r2SCAN+rVV10 run on NaGd2O2 (I4/mmm), (001) surface finished: surface energy = 0.4 J/m²
r2SCAN+rVV10 run on ordered Ga0.25Al0.75N(10-1) (Cm) finished: surface energy = 2.5 J/m²
DFT (r2SCAN) run on famatinite Cu3SbS4(111) (I-42m) finished: surface energy = 0.3 J/m²
DFT (r2SCAN) run on cubic dysprosium pyrogermanate(211) finished: surface energy = 1.6 J/m²
r2SCAN+rVV10 run on 1T-HfTe2 (P-3m1), (0001) surface finished: surface energy = 0.2 J/m²
r2SCAN+rVV10 run on MgInGaS4 (magnesium indium gallium sulfide) (P4_122), (210) facet finished: surface energy = 0.7 J/m²
DFT (r2SCAN) run on Hf3BN(001) (P2_1/m) finished: surface energy = 2.8 J/m²
DFT (r2SCAN) run on V2Re (P-3m1), (10-14) surface finished: surface energy = 3.6 J/m²
DFT (r2SCAN) run on TiPd12 (Im-3), (110) surface finished: surface energy = 1.6 J/m²
DFT (r2SCAN) run on AlGaCaSiN4(10-10) (P3_1) finished: surface energy = 2.2 J/m²
DFT (r2SCAN) run on Ga16As15I(01-11) (P3m1) finished: surface energy = 0.6 J/m²
r2SCAN+rVV10 run on LiMoIn26P26 (lithium molybdenum indium phosphide) (R3m), (10-14) facet (remark: may be polar) finished: surface energy = 0.8 J/m²
r2SCAN+rVV10 run on KSr4GaAs2Te3 (P42/m), (001) surface (remark: may be polar) finished: surface energy = 0.5 J/m²
DFT (r2SCAN) run on Bi4CaSi3O13(10-12) (P6_3) (remark: may be polar) finished: surface energy = 0.9 J/m²
r2SCAN+rVV10 run on ZnAlSbTe (R3m), (10-11) surface (remark: may be polar) finished: surface energy = 0.8 J/m²
r2SCAN+rVV10 run on SrBeI4 (strontium beryllium iodide) (I4_1/amd), (100) facet finished: surface energy = 0.2 J/m²